First-principles data

Task: estimate the r²SCAN with HSE06 band edges result for a Ni substitutional on Ta (NiTa) in rhombohedral Ag2Ta4O11 (space group R-3c, rhombohedral) (on the 6b lattice site at 0, 0, 0).
Answer: unpaired electrons (charge +1) 0.00, unpaired electrons (charge 0) 1, unpaired electrons (charge -1) 0.00, unpaired electrons (charge -2) 1 and unpaired electrons (charge -3) 2

Task: estimate the DFT-r2SCAN result for a neutral Ir-site vacancy (VIr) in rhombohedral La3Ir2 (space group R-3, rhombohedral) (Ir-rich).
Answer: defect formation energy 1.5 eV

Q: What does DFT-HSE06 give for the (10-10) surface of Ca3Ir(CN)3 (space group P63/m) (ending in N over Ca, from the bulk band edges)?
A: The electron affinity is 2.0 eV.

Task: estimate the DFT-r2SCAN result for the (110) surface of NaMoSbO5 (space group P21/c) (ending in Na over O).
Answer: surface energy 0.4 J/m2